| crystal | space group | method | remark | result |
|---|---|---|---|---|
| CsIrS2 | R3m | WC | - | hole mass (harmonic mean over directions) 0.904 m_e |
| NaBiZr2O6 | R3 | MGGAC | - | hole mass (harmonic mean over directions) 3.244 m_e |
| InGaTeS5 | P1 | DFT (PBEsol) | doubtful: it relaxed to a cell whose proportions differ from the given one's by over 8% | hole mass (harmonic mean over directions) 0.834 m_e; shear modulus (Hill average) 9.16 GPa; Young's modulus (Hill average) 22.91 GPa; highest zone-centre vibration of the computed cell 374.1 cm⁻¹; energy of mixing from In2TeS5 and Ga2TeS5 in the P1 structure 1.538 meV/atom; Poisson's ratio (Hill average) 0.251 |
| CsTaO3 | Cmmm | DFT (PBEsol) | - | hole mass (harmonic mean over directions) 2.071 m_e; shear modulus (Hill average) 64.40 GPa; Young's modulus (Hill average) 168.1 GPa; Poisson's ratio (Hill average) 0.305; longitudinal speed of sound in a polycrystal 5.279 km/s |
| Li2SiSe3 | Imm2 | LAK | - | hole mass (harmonic mean over directions) 0.949 m_e |
| I4BrCl | P1 | rVV10 | doubtful | hole mass (harmonic mean over directions) 2.286 m_e |
| Ga3Al2P4As | R3m | r2SCAN meta-GGA | - | hole mass (harmonic mean over directions) 0.292 m_e |
| Cu2ZnSiO4 | C2/m | r2SCAN meta-GGA | doubtful | hole mass (harmonic mean over directions) 2.153 m_e |
| Lu2C3N6 | C2/m | MS1 | doubtful | hole mass (harmonic mean over directions) 1.428 m_e |
| BiAlS3 | P21/m | r2SCAN-L | - | hole mass (harmonic mean over directions) 0.558 m_e |
| RbTaSI2Cl2 | C2 | DFT-LDA | doubtful | hole mass (harmonic mean over directions) 1.515 m_e |
| KAlS2 | I-42d | DFT-LDA | - | hole mass (harmonic mean over directions) 0.845 m_e |